DFT results

At the r2SCAN+rVV10 level, rhombohedral Fr₃Cu₃As₂ [R3̄m] shows a hole effective mass in the ab plane of 1.3 m₀ and a hole eff. mass (c direction) of 1.0 m₀. At the r²SCAN level, monoclinic Ba₂O(OH)₂ [C2/m] shows an a-axis hole effective mass of 1.3 m₀, a hole eff. mass (b direction) of 3.3 m₀ and a hole effective mass perpendicular to the ab plane of 5.7 m₀.